Computed values

AsIn2AlO6 (space group R3) by DFT-r2SCAN -> atomic volume 11.9 Å³ per atom
BaIn$_{4}$O$_{7}$ (space group Pmmn) by DFT-r2SCAN -> atomic volume 16.0 Å³ per atom
GaInS$_{3}$ (space group P6$_{1}$), +2% biaxial strain in the (0001) plane by DFT-PBEsol -> atomic volume 24.0 Å³ per atom
CuAuAgSn2 (space group P3m1) by DFT (LDA) -> atomic volume 19.3 Å³ per atom